Simulation summary

| Compound | System | Method | Remark | ¹¹⁵In NQCC (C_Q) [MHz] |
|---|---|---|---|---|
| a-InGaZnO₄ model prepared by cooling at 270 K/ps | In atom (bonded to 6 O at 2.07 to 2.55 Å), defect-free, quenched sample 3 | HSE06 on r2SCAN geometries | such values missed their lab check, which had only other elements; a learned potential made the glass; the sign means little, as η is near 1 | 266 |